* NbWSSe$_3$ (Pmn2$_1$), 2D form, N = 3 layers: LDA mean density of states in a window of roughly ±0.2 eV centred on E$_F$ 0.462 states/eV per atom
* ordered Sc$_{0.625}$In$_{0.375}$N (Fmm2), $\mathrm{N_{i}}^{0}$ center, periodic cell with 48 atoms: mTASK total magnetic moment per cell 1 Bohr magnetons, maximum site-projected spin moment 0.311 Bohr magnetons
* Fe$_7$Ni$_3$ (C2/m), (100) surface, 6.3 Å slab: HSE calculated energy band gap 0.00 eV
* TiVRhGa (F$\bar{4}$3m), (110) surface, 6.5 Å slab: GGA-PBEsol mean density of states in a window of roughly ±0.2 eV centred on E$_F$ 0.995 states/eV per atom, spin polarisation in the vicinity of the Fermi level 13.94 %, maximum site-projected spin moment 2.022 Bohr magnetons
* MgInAl (P4/nmm), (100) surface, 9.3 Å slab: r²SCAN work function φ 3.96 eV
* YIn$_2$GaAl$_3$N$_7$ (Cm): GGA-PBEsol (remark: doubtful) reciprocal of the direction-averaged inverse hole effective mass 0.692 m_e
* cubic zirconium(IV) nitride, $\mathrm{Ni_{Zr}}$ center, substitution level 1/12: r²SCAN0 (remark: doubtful: the cell isn't fully relaxed) calculated widest band gap in the vicinity of the Fermi level 0.707 eV, calculated electronic gap between occupied and empty levels 0.000 eV, total magnetic moment per cell 0.750 Bohr magnetons, maximum site-projected spin moment 1.552 Bohr magnetons; vs experiment: undoped Zr3N4 (cubic (c-Zr3N4), I-43d): band gap = 1.6 eV
* Zr$_2$AgAl (P4/mmm), $\mathrm{Tl_{Al}}$ center, substitution level 1/8: vdW-DF3-opt1 (remark: doubtful: it includes the strain energy of another functional's geometry) substitution energy 0.92 eV
* hexagonal ditantalum nitride (P$\bar{3}$1m), $\mathrm{Br_{N}}$ center (site 1 of 2), substitution level 1/9: r²SCAN mean density of states in a window of roughly ±0.4 eV centred on E$_F$ 0.496 states/eV per atom
* Mn$_{12}$Ge$_5$ (R32): r²SCAN+rVV10 mean density of states in a window of roughly ±0.4 eV centred on E$_F$ 0.676 states/eV per atom, spin polarisation in the vicinity of the Fermi level -47.75 %, maximum site-projected spin moment 3.797 Bohr magnetons
* PdAu$_3$Cu$_2$In$_3$ (P$\bar{6}$2m), $\mathrm{v_{Cu}}^{0}$ center, supercell size: 27 atoms, reference: pure elements: GGA-PBEsol defect formation enthalpy ΔH$_f$ -0.05 eV
* Co2Ni2IrAl5 (C2/m): GGA-PBEsol mean density of states in a window of roughly ±0.4 eV centred on E$_F$ 0.490 states/eV per atom, mixing enthalpy with respect to C2/m Co$_2$Ni$_3$Al$_5$ and C2/m Co$_2$Ir$_3$Al$_5$ 4.299 meV atom⁻¹